Computed values

formula & space group & case & method & result & experimental value \\
\hline
HfVN2 & P-6m2 & - & PET-OMAD-S (machine-learned potential) & Hill shear modulus 142.3 GPa; VRH Young's modulus 364.2 GPa; elastic stiffness constant C11 489.6 GPa; elastic stiffness constant C12 171.2 GPa; elastic stiffness constant C13 157.1 GPa; elastic stiffness constant C33 524.4 GPa & - \\
InP & P63mc & fixed InAs cell & PET-OMat-S+D3(BJ) (machine-learned potential) & Hill shear modulus 30.28 GPa; VRH Young's modulus 70.20 GPa; elastic stiffness constant C11 77.19 GPa; elastic stiffness constant C12 17.38 GPa; elastic stiffness constant C13 7.43 GPa; elastic stiffness constant C33 90.31 GPa & unstrained InP (F-43m): shear modulus 34 GPa, Young's modulus 89 GPa \\
W2Mo2S5Se3 & P3m1 & (0001) in-plane biaxial strain of +3.6%, no out-of-plane cell relaxation & rVV10 & strain energy 35.61 meV/atom; half-trace of the in-plane stress tensor (compression negative) 7.508 GPa & - \\
ordered Ge0.5Si0.5C & P-6m2 & +1% [0001] uniaxial strain, lateral dimensions fixed & PBE+D3(BJ) & low-frequency dielectric constant 15 & - \\